Simulation summary

A C atom (bonded to H and 2 C; one of 5 alike) of intact adsorbed benzaldehyde on dried a-SiO2 with strained, exposed Si atoms and 1.4 free OH groups per nm² (surface concentration Γ = 0.69 nm⁻²) was studied in PBEsol ΔSCF on r2SCAN+rVV10 geometries (remark: not checked against measurements; one small patch, and a learned potential made the glass; the surface is metastable, as it has a lower form; at best metastable, as a reacted form is lower; less sure, as electrons probably drifted into a level that the hole pulls down), where its core-level C 1s binding-energy shift (relative to C bonded to H and 2 C in gaseous benzaldehyde, 1.39 and 1.39 Å from its heavy neighbours) equals 0.38 eV.